| formula | symmetry | system | theory | remark | result |
|---|---|---|---|---|---|
| Bi2Cs3 | C2/c | Sn-on-Bi substitution (Sn_Bi), Sn doping level: 25% | DFT-r2SCAN | - | a-axis length 10.33 Å; lattice parameter b 10.35 Å; c-axis length 10.34 Å; average nearest-neighbor distance at the doped site 2.791 Å; per-atom volume change ΔV/V0 0.359 % |
| Cu5AgNi2(110) surface | Pmm2 | film thickness 6.2 Å | DFT-HSE06 | doubtful: it includes the strain energy of another functional's geometry | surface energy γ 1.28 J/m2 |
| AlFeRuTa | F-43m | - | r²SCAN+rVV10 | - | cell volume per atom 13.6 A^3/atom |
| haydeeite (MgH6Cu3O6Cl2) | - | F-on-O substitution (F_O), 1/18 substitution | r²SCAN+D4 | doubtful: it includes the strain energy of another functional's geometry | substitution energy 0.05 eV |
| V3TaTe8 | R-3m | 2D slab, 1 layer thick | r²SCAN+D3(BJ) | - | enthalpy of formation -0.33 eV atom⁻¹ |
| Zr3Au3Cu2 | P-62m | - | DFT-r2SCAN | - | cell volume per atom 18.0 A^3/atom |
| TiNi2CuAl2 | Amm2 | (010) surface, 8.5 Å film | EAM (force field) | - | surface energy γ 1.26 J/m2 |
| Ba4Sn11Ge | Imm2 | - | DFT-PBEsol | - | bulk elastic modulus 42 GPa |
| Al2Ga2SbP3 | Pm | - | DFT-PBEsol | - | me* 0.15 mₑ |
| Sc2YCaSe4 | P2/m | - | DFT-r2SCAN | - | a-axis length 6.911 Å; lattice parameter b 3.975 Å; c-axis length 6.912 Å |
| In4Ga4As7Sb | Pm | neutral Ga vacancy (site 1 of 4), 32-atom cell | DFT-PBEsol | - | calculated highest occupied to lowest unoccupied eigenvalue gap 0.000 eV |
| Ni4Au2Sn7 | - | (001) film, about 8 Å thick (on the ordered crystal's own axes), with Si for the outermost Sn | OFR2 | - | electronic density of states near the Fermi level (within about 0.2 eV) 0.573 states/eV per atom |
| Ta2Hf3S3Se7 | P3m1 | neutral Ta vacancy defect (Vac_Ta) (site 2 of 2), 45-atom simulation cell | OFR2 | - | electronic density of states near the Fermi level (within about 0.4 eV) 0.251 states/eV per atom |
| AlAuTa2(110) surface | P4/mmm | film thickness 4.0 Å | DFT-PBEsol | - | electronic density of states near the Fermi level (within about 0.2 eV) 0.719 states/eV per atom |
| Ir4CaSi2(001) surface | P42/mnm | film thickness 7.6 Å | DFT-r2SCAN | - | ⟨dNN⟩ 2.452 Å; distance between the top and bottom atomic planes of the slab 5.737 Å; shortest nearest-neighbor distance 2.319 Å |
| CsLiSeO4 | F-43m | (110) surface, 11.5 Å film | r²SCAN+rVV10 | - | electron affinity χ 2.01 eV |